1. tetragonal strontium titanium trioxide, Ti-site Au (AuTi), charge -3, atom: Sr with 10 O at 2.54 to 3.13 Å and 1 Au at 2.89 Å, 2.9 Å from the defect: r2SCAN ground-state partial charge on strontium from Bader analysis 1.57 e, defect-induced change in the Bader charge on strontium -0.06 e
2. single Sr atom on freestanding 1H-MoSe2 monolayer with an Se divacancy formed by removing the top and bottom Se atoms of one column, at its final position after adsorption: r²SCAN+rVV10 Bader effective charge of Sr, positive for electron loss 1.50 e, site-projected moment of Sr (Hirshfeld scheme) 0.00 μB, M_tot 0.0 μB, shortest Sr-Se distance 3.28 Å, shortest Sr-Mo distance 3.30 Å